Calculated properties

r²SCAN molecular dynamics predicts that the recoil ejection of AlF from the surface of AlN(10-10) with one F on each top Al and one H on each top N (AlF with 3 Al-N bonds to the surface given 14.74 eV of translational energy straight out along the normal, its Al starting 1.56 Å under the highest atom, single run in a 0.93 nm² cell at 0 K) has a kinetic energy of the AlF centre-of-mass motion normal to the surface after 86.9 fs of 0.68 eV and a kinetic energy of the AlF centre-of-mass motion normal to the surface after 116.44 fs of 0.68 eV.